With HSE06, we obtain for Li3In3SiTe4Se4 (space group P2) a calculated smallest direct gap of 2.66 eV and a calculated band gap in the presence of spin-orbit coupling of 2.43 eV.